We ran r²SCAN+rVV10 on the reaction WF5* → WF4* + F* (further dissociation; following WF6 → WF5* + F*; the grafted W is bonded to three Rh of the surface) on Rh(111) surface, no adsorbates or surface termination groups (0.99 nm² supercell) (remark: r2SCAN+rVV10's magnetism here may be an artefact) and found that its zero-point correction to the activation barrier is -0.01 eV and its zero-point correction to the reaction energy is -0.01 eV. We ran RPBE at r²SCAN's lattice on substitutional N on the O site complexed with substitutional N on the O site in rhombohedral perovskite AlLaO$_{3}$ (charge state +1, C1 symmetry) and found that its bond length N-N (at the defect) is 1.420 Å. We ran HSE06 on substitutional Fe on the Ga site complexed with substitutional S on the O site in β-Ga$_{2}$O$_{3}$ in C2/m, #12 (charge 0, spin 5/2, on the O site with 3 Ga at a mean 1.91 Å and the Ga site with 6 O at a mean 2.00 Å, about C1 symmetry, nucleus: O with 3 Ga at 1.88 to 2.10 Å and 1 Fe at 2.10 Å, 2.1 Å from the atom with the most spin) and found that its net p spin on the atom (in its PAW sphere) is 0.069 electrons. We ran r²SCAN on ZnSe (space group F-43m) doped with 6.9×10²⁰ cm⁻³ Cu occupying 3.12% of the Zn sublattice (periodic dopants in charge state q = 0, undoped lattice parameters from r2SCAN, w/o SOC) (remark: not checked against measurements; its carriers are neither clearly free nor bound) and found that its magnetic moment per dopant is 0.88 μB, its magnetic moment on Cu is 0.25 μB and its magnetic moment on Cu's neighbors is 0.20 μB. When a Ga atom (bonded to 5 O; 3.74 Å from the defect) at interstitial H (charge +1; as a hydroxyl; nearest metals In at 2.6 Å, In at 2.6 Å, In at 2.6 Å, Zn at 2.7 Å and Zn at 3.0 Å) in InGaZnO$_{4}$ (amorphous, quench rate = 3 K/ps) is calculated with LAK on r²SCAN geometries (remark: such values missed their lab check; a learned potential made the glass), the quadrupole coupling C_Q of ⁷¹Ga is -15.7 MHz. We ran HSE06 on r²SCAN geometries on an O atom (bonded to 3 In and 1 Zn; 3.48 Å from the defect) at an O vacancy (charge 0; the missing O was bonded to 3 In; nearest metals In at 1.6 Å, In at 2.0 Å, In at 2.4 Å, Zn at 3.1 Å and In at 3.5 Å) in amorphous ternary oxide containing indium and zinc in a mole ratio of 2 to 1 (remark: such values missed their lab check; a learned potential made the glass) and found that its quadrupole coupling C_Q of ¹⁷O is 3.01 MHz. When SiH$_{3}$(NiPr$_{2}$) adsorbate on dimerized Si$_{0.5}$Ge$_{0.5}$(100), 2×1 reconstruction, every dimer atom carrying exactly one Cl (molecular adsorbate, areal density 0.82 nm⁻²) is calculated with ωB97M-V//r²SCAN+rVV10 (remark: not checked against measurements; one random arrangement of the alloy; at best metastable, as a reacted form is lower in r2SCAN+rVV10), the adsorption energy (negative if bound) is -0.49 eV. We ran binary-encounter-Bethe (BEB) theory on G0W0 levels//ωB97X-D3(BJ) on gaseous SnCl4(PH3) (name: tetrachloro(phosphine)tin) (remark: not checked against measurements) and found that its total electron-impact ionization cross section at 12 eV is 0.299 Å², its total electron-impact ionization cross section at 15 eV is 3.28 Å², its total electron-impact ionization cross section at 20 eV is 8.94 Å², its total electron-impact ionization cross section at 30 eV is 16.3 Å², its total electron-impact ionization cross section at 50 eV is 21.5 Å² and its total electron-impact ionization cross section at 70 eV is 22.1 Å². When a polar o-phase (Pca21) ZrO$_{2}$ (001) film with 3 layers of metal ions and vacuum on both sides (polar axis [001], no adsorbates) is calculated with r²SCAN+rVV10 (remark: not checked against measurements; it may have no barrier to the lower form; only metastable), the effective coordination number in cation layer 1 (counted from the polarization's positive face) is 4.7, the effective coordination number in cation layer 2 (counted from the polarization's positive face) is 6.2 and the effective coordination number in cation layer 3 (counted from the polarization's positive face) is 5.0. When Ge at a substitutional site complexed with Zn at a substitutional site in Si (μ$_{tot}$(q = -1) = 1 μB, μ$_{tot}$(q = -2) = 0 μB) is calculated with HSE06 (remark: such energies were too low in their lab check), the vertical emission energy if radiative (electron capture at charge -1) is 0.27 eV, the vertical photoionization energy (electron release from charge -2) is 0.60 eV, the vertical emission energy if radiative (hole capture at charge -2) is 0.54 eV and the vertical photoionization energy (hole release from charge -1) is 0.87 eV. When substitutional W on the Ga site in GaSb (defect conc. 1E20/cm3, q = +1, 2 unpaired e⁻, excl. free-carrier scattering) is calculated with r²SCAN + T-matrix and Boltzmann transport (remark: this method missed its lab check on dopants that give free carriers; the defect's scattering is probably a little low; leaves out scattering by the defect's spin or reorientation), the reduction of the lattice thermal conductivity at 300 K is 47 % and the added thermal resistivity at 300 K is 24 m K/kW. When substitutional C on the Al site complexed with an O monovacancy in α-Al$_{2}$O$_{3}$ in R$\bar{3}$c, #167 (μ$_{tot}$(q = -1) = 2 μB, μ$_{tot}$(q = -2) = 1 μB) is calculated with r²SCAN + one-dimensional multiphonon theory with HSE06 coupling (remark: the same atoms are lower as another defect; it has rearranged away from the named sites; from an extrapolated curve; other routes probably dominate; such values missed their lab check badly, and real capture can be far faster), the direct multiphonon capture cross-section at 300 K (hole capture at charge -2) is 1.2e-19 cm². When vacancies created by randomly removing Al atoms in AlNi$_{3}$ in Pm$\bar{3}$m, #221 (defect site fraction 12.0/100 overall, 48% on Al sites, spin-polarized with FM initial guess) is calculated with PBEsol (remark: any ferromagnetism of this host is weak, and may not be real; the lattice partly rebuilt itself on relaxing; a cell changed shape, which a film might not allow), the density of states at the Fermi level is 1.3 states/(eV atom). We ran ωB97M-V/SMD//B3LYP-D4 on the aqueous cleavage of the Ge-H bond of GeH2(GeH3)-H (a cluster model of germanium) by acid hydrolysis with H3O⁺ (3 further explicit waters, etchant at 1 mol/L, direct path with no adduct) (remark: this method missed its lab check) and found that its electronic energy of the reactant complex relative to the separated reactants is -23.3 kJ/mol, its electronic energy of the transition state relative to the separated reactants (Ge-O forms, Ge-H breaks and 2 H transfers) is 89.4 kJ/mol and its electronic energy of the product complex relative to the separated reactants is -10.0 kJ/mol. When a polar o-phase (Pca21) Hf$_{0.5}$Zr$_{0.5}$O$_{2}$ (111) film with 3 layers of metal ions and vacuum on both sides (polar direction c, Hf/Zr/Hf/Zr plane sequence, each surface loses 4 O per 45 Å² cell and gains 2 F per O lost) is calculated with one-shot HSE06 on r²SCAN+rVV10 orbitals and geometries (remark: not checked against measurements; includes the effect of the field from its faces' net charge; it may have no barrier to the lower form; only metastable), the excess energy per surface area (mean of both faces, relative to the crystal and free HF and H2O at 0 K) is -0.833 J/m² and the energy relative to the bulk monoclinic (P21/c) phase and free HF and H2O at 0 K is -327.2 meV per cation. When the third transition state in the aqueous cleavage of the Si-N bond of SiCl(OH)2-NHSiH3 (a cluster model of nitride with leftover Cl) by HO2⁻ (keeping its O-O bond) (3 further explicit waters, etchant at 1 mol/L, associative path; at this point: H transfer) is calculated with ωB97M-V/SMD//B3LYP-D4, the Si-N Wiberg bond order (bond to the leaving group) is 0.40, the intrinsic atomic orbital charge on the central Si is 1.69 e and the intrinsic atomic orbital charge on the leaving N is -0.93 e. We ran r²SCAN on the (44$\bar{8}$3) twin in WC-type TaN (remark: not checked against measurements; a lower structure may exist; may not be converged; the cut leaves faces that lie above the crystal's plain ones) and found that its work of separation is 4.28 J/m². We ran RPBE//rev-vdW-DF2 on HCOOH(ad) → COOH(ad) + H(ad) on EtCp/Ru(10$\bar{1}$5) (EtCp precoverage 1.8 × 10¹⁴ cm⁻²) (supercell area of 1.69 nm²) (remark: not checked against measurements; an adsorbed state may be short-lived) and found that its reaction energy (each species adsorbed separately) is -0.73 eV. When the first transition state in the aqueous oxidation of the Si-Si bond of SiH3-SiH3 (a cluster model of silicon) by HO2⁻ (4 further explicit waters, etchant at 1 mol/L, multistep oxidation; at this point: Si-O forms) is calculated with ωB97M-V/SMD//B3LYP-D4, the Si-Si Wiberg bond order (bond to the leaving group) is 0.99, the intrinsic atomic orbital charge on the central Si is 0.46 e, the intrinsic atomic orbital charge on the leaving Si is 0.36 e and the Si-O Wiberg bond order (forming bond) is 0.19. We ran RPBE//rev-vdW-DF2 on the reaction 1/2 [Al(N(CH3)2)3]2(g) + NiCp(NO)(g) → NiAl(s) + CpH(g) + 3 CH3NCH2(g) + 1/2 N2(g) + H2O(g) (remark: this method missed its lab check, putting depositions too far uphill) and found that its electronic reaction energy is 0.36 eV, its reaction free energy with each gas at 1 bar (200 °C) is -3.16 eV, its reaction free energy with each gas at 1 bar (300 °C) is -3.82 eV and its reaction free energy with each gas at 1 bar (400 °C) is -4.48 eV. When substitutional Zn on the Mg site in MgO (μ$_{tot}$(q = +1) = 1 μB, μ$_{tot}$(q = 0) = 0 μB) is calculated with HISS (remark: from an extrapolated curve; such barriers missed their lab check, and real ones can be far lower), the Marcus capture barrier (hole capture at charge 0) is 0.11 eV. We ran harmonic transition-state theory on RPBE//rev-vdW-DF2 on Si$_{2}$H$_{6}$* → SiH$_{3}$SiH$_{2}$* + H* on a NiSi(111) slab (Ni/Si-terminated) with a preadsorbed EtCp coverage of 1.9 nm⁻² (supercell area of 1.54 nm²) (remark: the reactant is unbound in this method, so this means little) and found that its log10 of the forward rate constant in s⁻¹ (200 °C) is 8.9, its log10 of the forward rate constant in s⁻¹ (300 °C) is 9.3 and its log10 of the forward rate constant in s⁻¹ (400 °C) is 9.5. We ran r²SCAN+rVV10 on antipolar orthorhombic Pbca ZrO$_{2}$ with a scandium cation fraction of 12.5% and a compensating oxygen-vacancy concentration of 3.12% of O sites (film constrained in plane to the (111) net of the polar phase, biaxially strained by 0%, own lowest-energy orientation, alloy modeled by one Zr$_{28}$Sc$_{4}$O$_{62}$ SQS) and found that its mean Bader charge of Sc is 2.12 e, its mean Bader charge of Zr is 2.68 e and its mean Bader charge of O is -1.35 e. When a top Ba atom (originally bonded to 7 F) carrying 2 py (py = pyridine) on BaF$_{2}$(111) (1.48 nm² supercell) is calculated with r²SCAN+rVV10 (remark: a state may be metastable), the Bader charge of the Ba atom is 1.72 e, the total Bader charge of the ligands is 0.03 e, the outward displacement of the Ba atom is 0.21 Å, the length of the Ba atom's shortest bond to the surface is 2.66 Å and the number of the Ba atom's remaining bonds to the surface is 7. We ran r²SCAN+rVV10 on the band of the O-H stretch of hydrogen-bonded OH bonded to Si (the lower in wavenumber of 2 such; one mode per cell) at the reacting site after the step O-H* + SiH3(NiPr2) → O-SiH3* + HNiPr2 on a-SiO$_{2}$ with 4.1 surface OH sites per nm² (1.5 nm² surface cell) (remark: not checked against measurements; one small patch, and a learned potential made the glass; the product may have lower forms) and found that its infrared intensity (per cell, field normal to the surface) is 0.0 km/mol. We ran ωB97M-V/C-PCM//B3LYP-D4 on the Zr(OH)$_{3}$-NHZr(OH)$_{3}$ + H$_{3}$O⁺ acid hydrolysis reaction (aq, Zr–N cleavage, cluster model of oxidized Zr nitride surface) (hydrolysis reaction, 3 additional explicit waters, etchant concentration 1 mol/L) (remark: this method missed its lab check; the metal has fewer neighbors than in many solids, so may react far more easily than its film; the metal may hold too few waters; ωB97M-V's barriers on metals are below measured ones; forms with a further bridge, which can be much lower, were left out) and found that its log10 of the Eyring rate per bond in s⁻¹ (25 °C, 1 mol/L of etchant) is 1.9. When a free-standing (101) film of 8 cation layers cut from polar orthorhombic (Pca21) HfO2 (polar axis c, with 3 × (O added as a peroxide) on each face per 36 Å² cell) is calculated with r²SCAN+rVV10 (remark: not checked against measurements), the vacuum level at the polarization's positive face minus that at its negative face is -2.18 eV. When an O atom (neighbours Zn at 1.93 Å (which has 4 O), Zn at 2.04 Å (4 O), In at 2.21 Å (5 O), In at 2.47 Å (6 O); 2.46 Å from the defect) at an O vacancy (charge 0; the missing O was bonded to 2 In and 2 Zn; nearest metals Zn at 1.7 Å, In at 1.8 Å, In at 2.1 Å, Zn at 2.3 Å and Zn at 3.0 Å) in amorphous In-Zn oxide (In:Zn = 1:1) is calculated with r²SCAN (remark: such values missed their lab check; a learned potential made the glass), the quadrupole coupling C_Q of ¹⁷O is -2.17 MHz and the field-gradient asymmetry η is 0.30. When a Zn atom (bonded to 4 O at 1.95 to 2.07 Å) (the lower in coupling of 2 such) in amorphous In-Zn oxide (In:Zn = 1:2) (defect-free, quenched sample 6) is calculated with r²SCAN (remark: such values missed their lab check; a learned potential made the glass; the sign means little, as η is near 1), the quadrupole coupling C_Q of ⁶⁷Zn is -16.0 MHz and the field-gradient asymmetry η is 0.97. When the aqueous equilibrium [Ce(H3SiO4)(H2O)7]³⁺ ⇌ [Ce(H3SiO4)(OH)(H2O)6]²⁺ + H⁺ (ligand, in any protonation state: silicate) is calculated with PBE0-D3(BJ)/SMD//B3LYP-D4 with 12 explicit outer waters (remark: the same calculation in ωB97M-V/SMD missed its lab check; the method's mean absolute error on like measurements is 2.2 log units), the pKa at 25 °C is -1.8. We ran r²SCAN+rVV10 on 5-atom Ti nanocluster on bare Si-Co-Si-terminated CoSi$_{2}$(111) (most stable of the structures adsorbed flat) (remark: the flat form may be barely stable, or a saddle; the flat form isn't level) and found that its shortest Ti-Ti distance within the cluster is 2.72 Å, its shortest distance to a surface Co atom is 2.38 Å, its net Bader charge on the cluster is 4.17 e, its net Hirshfeld spin moment on the cluster is 2.3 μB and its adhesion energy against the free cluster frozen in this shape (positive if bound) is 18.31 eV. We ran LDA on polar orthorhombic (Pca21) ZrO$_{2}$ with Be on 3.12% of the cation sites and compensating vacancies on 1.56% of the O sites (film constrained in plane to the (111) net of the polar phase, biaxially strained by +2%, own lowest-energy orientation, alloy modeled by one Zr$_{31}$BeO$_{63}$ SQS) (remark: not checked against measurements) and found that its energy relative to the polar Pca21 film is -0.4 meV per formula unit.